Simulation summary

| Compound | Symmetry | Functional | Remark | Energy of mixing ΔE_mix (reference states: Hf4AuZn and Ti4AuZn, both in space group C2/m) [meV/atom] |
|---|---|---|---|---|
| monoclinic ZnAuTiHf3 | Cm, no. 8 | WC | doubtful: it includes the strain energy of another functional's geometry | 6.329 |